{"formula": "Si7C3Ge4", "sg": "No. 8", "case": "neutral Si vacancy (site 7 of 7), 42-atom host supercell", "xc": "PBEsol", "D(E) averaged from about 0.4 eV below to about 0.4 eV above E_F [states/eV per atom]": 0.175}
{"formula": "Mg-Au-Bi compound Mg4Au3Bi", "sg": "No. 166", "xc": "vdW-DF2", "D(E) averaged from about 0.4 eV below to about 0.4 eV above E_F [states/eV per atom]": 0.287}
{"formula": "tantalum tungsten molybdenum sulfide (TaW2MoS8)", "sg": "No. 8", "xc": "GFN1-xTB (tight binding)", "D(E) averaged from about 0.4 eV below to about 0.4 eV above E_F [states/eV per atom]": 0.333}
{"formula": "indium aluminum arsenide (In2AlAs3)", "sg": "No. 164", "case": "neutral O in an interstitial position, 24-atom host supercell", "xc": "HSE06", "D(E) averaged from about 0.4 eV below to about 0.4 eV above E_F [states/eV per atom]": 0.297}
{"formula": "Mo2V2STe7", "sg": "No. 156", "case": "substitutional Cr on the vanadium site (6-fold site), site fraction 1/6", "xc": "rVV10", "D(E) averaged from about 0.4 eV below to about 0.4 eV above E_F [states/eV per atom]": 0.475, "spin polarisation near the Fermi level [%]": -9.87, "total spin moment per cell [μB]": 4.972, "maximum local spin moment [μB]": 2.068}
{"formula": "Au-Ag-In compound AuAgIn4", "sg": "No. 123", "case": "neutral Au vacancy, 24-atom host supercell", "xc": "PBEsol", "D(E) averaged from about 0.4 eV below to about 0.4 eV above E_F [states/eV per atom]": 0.377}
{"formula": "Y-Fe-Co compound Y3Fe7Co2", "sg": "No. 12", "case": "substitutional Ir on the Co site, site fraction 1/6", "xc": "r²SCAN", "D(E) averaged from about 0.4 eV below to about 0.4 eV above E_F [states/eV per atom]": 0.697, "spin polarisation near the Fermi level [%]": -54.26, "total spin moment per cell [μB]": 54.34, "maximum local spin moment [μB]": 2.767}
{"formula": "Pd-Au-Cu-Sn compound Pd6AuCu2Sn3", "sg": "No. 47", "xc": "HSE06", "D(E) averaged from about 0.4 eV below to about 0.4 eV above E_F [states/eV per atom]": 0.326}
{"formula": "Sr2Ag3InGa4", "sg": "P-4m2", "case": "neutral Sr vacancy, 30-atom cell", "xc": "r²SCAN", "D(E) averaged from about 0.4 eV below to about 0.4 eV above E_F [states/eV per atom]": 0.462}
{"formula": "Sr-Ag-In compound SrAgIn2", "sg": "No. 63", "case": "neutral Ag vacancy, 32-atom host supercell", "xc": "LDA", "D(E) averaged from about 0.4 eV below to about 0.4 eV above E_F [states/eV per atom]": 0.431}
{"formula": "scandium palladium oxide (Sc3PdO)", "sg": "No. 63", "case": "substitutional N on the O site, site fraction 1/6", "xc": "HSE06", "D(E) averaged from about 0.4 eV below to about 0.4 eV above E_F [states/eV per atom]": 0.559}
{"formula": "NiAs-type SnCu", "case": "substitutional Ag on the Sn site, site fraction 1/16", "xc": "HISS", "D(E) averaged from about 0.4 eV below to about 0.4 eV above E_F [states/eV per atom]": 0.250}
{"formula": "Pd-Au-In compound PdAu2In", "sg": "No. 119", "case": "neutral In vacancy, 32-atom host supercell", "xc": "HSE12s", "D(E) averaged from about 0.4 eV below to about 0.4 eV above E_F [states/eV per atom]": 0.277}
{"formula": "L12 Fe3Pt", "sg": "Pm-3m", "case": "Ge substituting for Fe, 1 in 24", "xc": "HSE06", "remark": "doubtful: the cells may differ in a second way, such as a distortion that only some of them made, so their differences needn't come from the stated change", "D(E) averaged from about 0.4 eV below to about 0.4 eV above E_F [states/eV per atom]": 0.363, "spin polarisation near the Fermi level [%]": -37.26, "total spin moment per cell [μB]": 75.35, "maximum local spin moment [μB]": 3.463}
{"formula": "SrRh6GeAs3", "sg": "No. 187", "xc": "PBEsol", "D(E) averaged from about 0.4 eV below to about 0.4 eV above E_F [states/eV per atom]": 0.458}
{"formula": "Cu3AsS2Se2", "sg": "No. 5", "case": "substitutional P on the As site, site fraction 1/4", "xc": "r²SCAN", "D(E) averaged from about 0.4 eV below to about 0.4 eV above E_F [states/eV per atom]": 0.214}
{"formula": "VIr2Co", "sg": "P4/mmm", "case": "neutral Ir-on-V antisite, 32-atom cell", "xc": "HISS", "D(E) averaged from about 0.4 eV below to about 0.4 eV above E_F [states/eV per atom]": 0.457}
{"formula": "Ta2WMoC4", "sg": "P3m1", "case": "neutral C vacancy (next to 3 Mo and 3 Ta), 32-atom cell", "xc": "mTASK", "D(E) averaged from about 0.4 eV below to about 0.4 eV above E_F [states/eV per atom]": 0.353}
{"formula": "Ni3InSn2", "sg": "P6/mmm", "case": "Mg substituting for In, 1 in 6", "xc": "HSE06", "D(E) averaged from about 0.4 eV below to about 0.4 eV above E_F [states/eV per atom]": 0.282}
{"formula": "tungsten hydride (WH)", "sg": "No. 164", "case": "substitutional Mo on the W site, site fraction 1/18", "xc": "HSE12s", "D(E) averaged from about 0.4 eV below to about 0.4 eV above E_F [states/eV per atom]": 0.301}
{"formula": "palladium selenide (Pd3Se4)", "sg": "No. 2", "case": "substitutional S on the Se site (5-fold site), site fraction 1/20", "xc": "HSE06", "D(E) averaged from about 0.4 eV below to about 0.4 eV above E_F [states/eV per atom]": 0.371}
{"formula": "B2 TiCo", "case": "substitutional Sb on the Ti site, site fraction 1/16", "xc": "PBEsol", "D(E) averaged from about 0.4 eV below to about 0.4 eV above E_F [states/eV per atom]": 1.127, "spin polarisation near the Fermi level [%]": 8.85, "total spin moment per cell [μB]": 12.26, "maximum local spin moment [μB]": 0.882}
{"formula": "Cu-Zn-Ga compound Cu9ZnGa2", "sg": "No. 123", "xc": "SG4", "D(E) averaged from about 0.4 eV below to about 0.4 eV above E_F [states/eV per atom]": 0.290}
{"formula": "TiV2", "sg": "Fd-3m", "case": "W substituting for Ti, 1 in 8", "xc": "WC", "D(E) averaged from about 0.4 eV below to about 0.4 eV above E_F [states/eV per atom]": 2.006}